α-cristobalite SiO2(101) with a single-silanol density of 4.9 nm⁻², reaction O-As(NMe2)2* + H2O → O-As(NMe2)(OH)* + HNMe2 (co-reactant's ligand exchange; following O-H* + As(NMe2)3 → O-As(NMe2)2* + HNMe2; the grafted As is bonded to one O of the surface), simulation cell of area 1.63 nm² by HSE06-D3(BJ)//r2SCAN+rVV10 => vacuum-referenced LUMO level of the slab after the step and desorption of any gaseous product -1.02 eV